Simulation summary

HSEsol run on Bi8Ca8Cl48K7Mg (space group P1) finished: energy of formation = -1.80 eV per atom